Calculated properties

interstitial H in amorphous InGaZnO4 of low density (5.53 g/cm³), 168-atom sample no. 1 by HISS + transition-state theory with r²SCAN prefactors (remark: a learned potential made the glass; the activation energy is too high, to judge by measurements; the highest saddle's energy is only estimated) → log D (base 10, D in cm²/s) at 100 °C with E_F pinned at the CBM and trapping in the -1 charge state -16.8, log D (base 10, D in cm²/s) at 200 °C with E_F pinned at the CBM and trapping in the -1 charge state -13.4, log D (base 10, D in cm²/s) at 300 °C with E_F pinned at the CBM and trapping in the -1 charge state -11.3, log D (base 10, D in cm²/s) at 400 °C with E_F pinned at the CBM and trapping in the -1 charge state -9.8